Bi1 In1(101) slab (space group P4/nmm), film thickness 13.8 Å by r2SCAN (remark: doubtful: it includes the strain energy of another functional's geometry) => surface energy 0.33 J/m2
Ag2 Ca1 S2(11-20) slab (space group P-3m1), film thickness 10.3 Å by LDA => electron affinity 4.07 eV
Rb2CuBr3 (space group Pnma), neutral Br vacancy (site 2 of 3), 48-atom cell, from the pure elements by r2SCAN (remark: doubtful: the cell, or its vacuum, may be too small for this result) => defect formation energy 4.44 eV
Ba1 Cu3 Pt2 (space group P6/mmm) by HSE06 => calculated band gap 0.00 eV
Ag1 In1 Sr3(001) slab (space group Cmcm), film thickness 8.5 Å by GAM => work function 2.89 eV
Ru2O5 (space group C2/c) by vdW-DF2 => density of states within about 0.4 eV of the Fermi level 0.649 states/eV per atom
α-TiCr2, calcium-for-titanium substitution (Ca_Ti), substituted fraction x = 1/8 by mBEEF => density of states within about 0.4 eV of the Fermi level 0.859 states/eV per atom
I2 La2 Pb1 (space group R-3m), two-dimensional (2D) nanosheet, 1L by HSEsol => ionization energy 4.65 eV
Bi4 Ni1(100) slab (space group P4/nbm), film thickness 6.5 Å by LDA => density of states within about 0.2 eV of the Fermi level 0.625 states/eV per atom
Nb2Rh5Pt5 (space group C2/m), (100) surface, 10.4 Å film by HISS => calculated band gap 0.00 eV
Pd3 Pt1 Sb1 (space group C2/m) by r2SCAN (remark: doubtful: this method may have relaxed the cell to another structure than the given one) => density of states within about 0.4 eV of the Fermi level 0.512 states/eV per atom
In1 N3 Sc2 (space group I4/mmm) by mTASK => calculated band gap 1.44 eV
Re1 Se1 Te1, neutral missing selenium atom (v_Se) (site 1 of 2) in a sheet, 36-site supercell, all Δμ = 0 relative to the elemental phases by r2SCAN+D3(BJ) (remark: doubtful: it includes the strain energy of another functional's geometry) => defect formation energy 3.51 eV
LaRuIn5 (space group P4/mmm), neutral Ru vacancy, 28-atom cell by HSE06 => density of states within about 0.4 eV of the Fermi level 0.319 states/eV per atom
Al2C (space group P63/mmc) by LDA => density of states within about 0.4 eV of the Fermi level 0.055 states/eV per atom
V8GaC4 (space group P-1), neutral Ga-on-V antisite (site 1 of 4), 26-atom cell by LDA => density of states within about 0.4 eV of the Fermi level 0.685 states/eV per atom